Computed values

Q: What does LAK on r2SCAN geometries give for a Zn atom (neighbours O at 1.95, 2.05 and 2.15 Å; H at 1.56 Å; nearest metal Ga at 3.05 Å; 1.56 Å from the defect) at an O vacancy holding two H (charge 0; as two H on metals; the missing O was bonded to 2 Ga and 2 Zn; nearest metals Ga at 1.9 Å, Zn at 2.3 Å, Zn at 2.7 Å, Zn at 3.0 Å and Ga at 3.0 Å) in amorphous gallium-zinc oxide (1:1 Ga:Zn) (remark: such values missed their lab check; a learned potential made the glass)?
A: The ⁶⁷Zn quadrupole coupling constant (C_Q) is 31.0 MHz and the EFG asymmetry parameter η is 0.76.

Q: What does LAK on r2SCAN geometries give for a Zn atom (bonded to 4 O; 3.01 Å from the defect) at an O vacancy holding one H (charge -1; as H on metal; the missing O was bonded to 2 In, 1 Ga and 1 Zn; nearest metals In at 1.9 Å, Ga at 1.9 Å, Zn at 2.0 Å, In at 2.7 Å and Ga at 3.6 Å) in amorphous InGaZnO4 (cooled at 270 K/ps) (remark: such values missed their lab check; a learned potential made the glass; it may ionize in a larger cell; metals trap two of the electrons, and in HSE06 such forms are almost never as stable as charge +1)?
A: The ⁶⁷Zn quadrupole coupling constant (C_Q) is 24.3 MHz.

Q: What does LAK on r2SCAN geometries give for a Zn atom (bonded to 4 O; to 5 O without the defect; 2.57 Å from the defect) at an O vacancy (charge +2; the missing O was bonded to 2 In and 2 Zn; nearest metals Zn at 1.9 Å, In at 2.2 Å, In at 2.3 Å, Zn at 2.6 Å and Ga at 3.2 Å) in amorphous In-Ga-Zn oxide (In:Ga:Zn = 5:1:6) (remark: such values missed their lab check; a learned potential made the glass)?
A: The ⁶⁷Zn quadrupole coupling constant (C_Q) is 25.3 MHz.

Q: What does r2SCAN with semicore states give for a Zn atom (bonded to 4 O at 1.89 to 2.04 Å) in amorphous gallium-zinc oxide (1:2 Ga:Zn) (defect-free, quenched sample 1) (remark: such values missed their lab check; a learned potential made the glass)?
A: The ⁶⁷Zn quadrupole coupling constant (C_Q) is 22.4 MHz.

Q: What does r²SCAN give for a Zn atom (bonded to 4 O; 3.68 Å from the defect) at interstitial H (charge -1; as H on metal; nearest metals Zn at 1.6 Å, Zn at 2.7 Å, Zn at 2.8 Å, Zn at 3.0 Å and Zn at 3.2 Å) in amorphous Ga-Zn oxide (Ga:Zn = 1:5) (remark: such values missed their lab check; a learned potential made the glass; usually not the lowest form at this charge; includes a lasting rearrangement of the glass)?
A: The ⁶⁷Zn quadrupole coupling constant (C_Q) is 21.0 MHz and the EFG asymmetry parameter η is 0.24.

Task: estimate the r²SCAN result for a Zn atom (bonded to 4 O; 4.00 Å from the defect) at an O vacancy (charge +2; the missing O was bonded to 3 In and 1 Zn; nearest metals In at 2.3 Å, Zn at 2.5 Å, In at 2.7 Å, In at 3.2 Å and In at 3.3 Å) in amorphous In-Zn oxide (In:Zn = 1:2) (remark: such values missed their lab check; a learned potential made the glass; the sign means little, as η is near 1).
Answer: ⁶⁷Zn quadrupole coupling constant (C_Q) 17.7 MHz and EFG asymmetry parameter η 0.94

Task: estimate the r²SCAN result for a Zn atom (bonded to 4 O; to 5 O without the defect; 2.58 Å from the defect) at interstitial H (charge -1; as a hydroxyl; nearest metals Zn at 2.3 Å, Zn at 2.3 Å, Zn at 2.6 Å, Zn at 2.7 Å and Zn at 2.9 Å) in amorphous In-Zn oxide (In:Zn = 1:5) (remark: such values missed their lab check; a learned potential made the glass; it may ionize in a larger cell; metals trap two of the electrons, and in HSE06 such forms are almost never as stable as charge +1).
Answer: ⁶⁷Zn quadrupole coupling constant (C_Q) 11.8 MHz and EFG asymmetry parameter η 0.73

Task: estimate the HSE06 on r2SCAN geometries result for a Zn atom (bonded to 5 O; 2.72 Å from the defect) at interstitial H (charge +1; as a hydroxyl; nearest metals Ga at 2.3 Å, Zn at 2.4 Å, Ga at 2.5 Å, Zn at 2.7 Å and Ga at 2.9 Å) in amorphous 1:2:1 indium-gallium-zinc oxide (remark: such values missed their lab check; a learned potential made the glass).
Answer: ⁶⁷Zn quadrupole coupling constant (C_Q) 29.7 MHz

Task: estimate the HSE06 on r2SCAN geometries result for a Zn atom (bonded to 4 O; 3.86 Å from the defect) at an O vacancy (charge +2; the missing O was bonded to 4 Zn; nearest metals Zn at 2.2 Å, Zn at 2.3 Å, Zn at 2.5 Å, Zn at 2.6 Å and Zn at 2.7 Å) in amorphous 1:3:6 indium-gallium-zinc oxide (remark: such values missed their lab check; a learned potential made the glass).
Answer: ⁶⁷Zn quadrupole coupling constant (C_Q) 26.7 MHz

Task: estimate the r²SCAN result for a Zn atom (bonded to 4 O; to 5 O without the defect; 2.02 Å from the defect) at an O vacancy (charge +2; the missing O was bonded to 1 Ga and 3 Zn; nearest metals Ga at 1.8 Å, Zn at 2.0 Å, Zn at 2.2 Å, Zn at 2.7 Å and In at 3.6 Å) in amorphous In-Ga-Zn oxide (In:Ga:Zn = 2:1:2) (remark: such values missed their lab check; a learned potential made the glass).
Answer: ⁶⁷Zn quadrupole coupling constant (C_Q) 12.0 MHz and EFG asymmetry parameter η 0.33

Q: What does HSE06 on r2SCAN geometries give for a Zn atom (neighbours O at 1.95, 1.98 and 2.12 Å; H at 1.63 Å; nearest metal In at 2.95 Å; 1.63 Å from the defect) at an O vacancy holding one H (charge +1; as H on metal; the missing O was bonded to 1 In and 3 Zn; nearest metals Zn at 1.9 Å, Zn at 2.0 Å, Zn at 2.1 Å, Zn at 2.7 Å and In at 3.0 Å) in amorphous indium-zinc oxide (1:1 In:Zn) (remark: such values missed their lab check; a learned potential made the glass; includes a lasting rearrangement of the glass)?
A: The ⁶⁷Zn quadrupole coupling constant (C_Q) is 26.1 MHz and the EFG asymmetry parameter η is 0.74.

Task: estimate the r²SCAN result for a Zn atom (bonded to 4 O; 2.73 Å from the defect) at interstitial H (charge +1; as a hydroxyl; nearest metals Ga at 2.4 Å, In at 2.6 Å, In at 2.6 Å, Zn at 2.7 Å and In at 2.8 Å) in amorphous 3:1:2 indium-gallium-zinc oxide (remark: such values missed their lab check; a learned potential made the glass).
Answer: ⁶⁷Zn quadrupole coupling constant (C_Q) 21.0 MHz and EFG asymmetry parameter η 0.89

Q: What does r²SCAN give for a Zn atom (bonded to 3 O; 3.08 Å from the defect) at interstitial H (charge -1; as a hydroxyl; nearest metals Zn at 2.3 Å, Zn at 2.4 Å, Zn at 2.5 Å, Zn at 2.7 Å and Zn at 2.9 Å) in amorphous indium-zinc oxide (1:3 In:Zn) (remark: such values missed their lab check; a learned potential made the glass; it may ionize in a larger cell; metals trap two of the electrons, and in HSE06 such forms are almost never as stable as charge +1; includes a lasting rearrangement of the glass)?
A: The ⁶⁷Zn quadrupole coupling constant (C_Q) is 47.8 MHz and the EFG asymmetry parameter η is 0.45.

Q: What does r²SCAN give for a Zn atom (bonded to 4 O; 2.71 Å from the defect) at an O vacancy holding one H (charge +1; as H on metal; the missing O was bonded to 2 In and 2 Ga; nearest metals Ga at 1.8 Å, Ga at 2.1 Å, In at 2.5 Å, In at 2.5 Å and Zn at 3.2 Å) in amorphous 4:2:3 indium-gallium-zinc oxide (remark: such values missed their lab check; a learned potential made the glass; the sign means little, as η is near 1)?
A: The ⁶⁷Zn quadrupole coupling constant (C_Q) is 21.8 MHz and the EFG asymmetry parameter η is 0.98.

Task: estimate the HSE06 on r2SCAN geometries result for a Zn atom (bonded to 4 O at 1.89 to 2.01 Å) in amorphous 1:3:2 indium-gallium-zinc oxide (defect-free, quenched sample 5) (remark: such values missed their lab check; a learned potential made the glass).
Answer: ⁶⁷Zn quadrupole coupling constant (C_Q) 18.9 MHz

Task: estimate the LAK on r2SCAN geometries result for a Zn atom (bonded to 5 O; to 4 O without the defect; 3.66 Å from the defect) at an O vacancy holding one H (charge -1; as H on metal; the missing O was bonded to 1 Ga and 3 Zn; nearest metals Ga at 1.7 Å, Zn at 2.0 Å, Zn at 2.5 Å, Zn at 2.6 Å and Zn at 3.3 Å) in amorphous In-Ga-Zn oxide (In:Ga:Zn = 1:1:4) (remark: such values missed their lab check; a learned potential made the glass; it may ionize in a larger cell; metals trap two of the electrons, and in HSE06 such forms are almost never as stable as charge +1; includes a lasting rearrangement of the glass).
Answer: ⁶⁷Zn quadrupole coupling constant (C_Q) 16.5 MHz

Q: What does HSE06 on r2SCAN geometries give for a Zn atom (bonded to 4 O; 3.10 Å from the defect) at an O vacancy (charge 0; the missing O was bonded to 1 Ga and 2 Zn; nearest metals Zn at 1.3 Å, Ga at 1.8 Å, Zn at 2.8 Å, Ga at 3.0 Å and Zn at 3.1 Å) in amorphous Ga-Zn oxide (Ga:Zn = 2:1) (remark: such values missed their lab check; a learned potential made the glass; includes a lasting rearrangement of the glass)?
A: The ⁶⁷Zn quadrupole coupling constant (C_Q) is 27.7 MHz.

Q: What does r²SCAN give for a Zn atom (bonded to 4 O at 1.93 to 2.09 Å) in amorphous In-Ga-Zn oxide (In:Ga:Zn = 2:1:1) (defect-free, quenched sample 2) (remark: such values missed their lab check; a learned potential made the glass)?
A: The ⁶⁷Zn quadrupole coupling constant (C_Q) is 15.9 MHz and the EFG asymmetry parameter η is 0.16.

Task: estimate the HSE06 on r2SCAN geometries result for a Zn atom (bonded to 5 O; 2.39 Å from the defect) at interstitial H (charge -1; as a hydroxyl; nearest metals Zn at 2.4 Å, Ga at 2.4 Å, Ga at 2.9 Å, Ga at 3.1 Å and Ga at 3.6 Å) in amorphous Ga-Zn oxide (Ga:Zn = 5:1) (remark: such values missed their lab check; a learned potential made the glass; metals trap two of the electrons, and in HSE06 such forms are almost never as stable as charge +1; includes a lasting rearrangement of the glass).
Answer: ⁶⁷Zn quadrupole coupling constant (C_Q) 9.3 MHz

Q: What does r²SCAN give for a Zn atom (bonded to 5 O; 2.57 Å from the defect) at interstitial H (charge -1; as a hydroxyl; nearest metals Zn at 2.5 Å, Zn at 2.5 Å, Zn at 2.6 Å, In at 2.7 Å and In at 2.7 Å) in amorphous 2:1:3 indium-gallium-zinc oxide (remark: such values missed their lab check; a learned potential made the glass; metals trap two of the electrons, and in HSE06 such forms are almost never as stable as charge +1; includes a lasting rearrangement of the glass)?
A: The ⁶⁷Zn quadrupole coupling constant (C_Q) is -28.7 MHz and the EFG asymmetry parameter η is 0.72.

Task: estimate the r²SCAN result for a Zn atom (bonded to 5 O; to 4 O without the defect; 2.49 Å from the defect) at interstitial H (charge +1; as a hydroxyl; nearest metals Ga at 2.4 Å, Zn at 2.5 Å, Zn at 2.6 Å, Zn at 2.8 Å and Ga at 2.9 Å) in amorphous 1:1:2 indium-gallium-zinc oxide (remark: such values missed their lab check; a learned potential made the glass).
Answer: ⁶⁷Zn quadrupole coupling constant (C_Q) -25.3 MHz and EFG asymmetry parameter η 0.15

Task: estimate the LAK on r2SCAN geometries result for a Zn atom (bonded to 5 O; 3.65 Å from the defect) at interstitial H (charge +1; as a hydroxyl; nearest metals Ga at 2.4 Å, Ga at 2.4 Å, In at 2.9 Å, In at 3.1 Å and Ga at 3.1 Å) in amorphous In-Ga-Zn oxide (In:Ga:Zn = 2:2:1) (remark: such values missed their lab check; a learned potential made the glass).
Answer: ⁶⁷Zn quadrupole coupling constant (C_Q) 22.4 MHz